## SrRu2Te5 in P-1
r²SCAN results
density: 6.39 g/cm³
energy above competing phases: 181 meV/atom
cohesive energy: 3.85 eV/atom

## SmScRu2Si2 in P4/nmm
r²SCAN results
density: 6.69 g/cm³
states at Fermi level: 0.677 per eV per atom

## Nb5N2 in P-1
r²SCAN results
density: 8.19 g/cm³
energy above competing phases: 23 meV/atom
cohesive energy: 6.84 eV/atom
states at Fermi level: 0.46 per eV per atom

## NaAgSiF6 in C2/m
r²SCAN results
density: 3.71 g/cm³
energy above competing phases: 0 meV/atom
cohesive energy: 4.45 eV/atom

## MnO in Pca2_1
r²SCAN+U results
density: 4.35 g/cm³
energy above competing phases: 23 meV/atom
measured: MnO (manganosite, Fm-3m): density = 5.4 g/cm³

## Y2Sc2ZrP3 in P-3m1
r²SCAN+rVV10 results
density: 4.09 g/cm³
energy above competing phases: 146 meV/atom
cohesive energy: 5.48 eV/atom
states at Fermi level: 0.49 per eV per atom

## MnFeB in C2/c
r²SCAN results
density: 7.16 g/cm³
energy above competing phases: 90 meV/atom
cohesive energy: 4.92 eV/atom
states at Fermi level: 0.37 per eV per atom

## Ba2CaC6O6N6 in R-3
r²SCAN results
density: 3.63 g/cm³
energy above competing phases: -16 meV/atom
cohesive energy: 6.03 eV/atom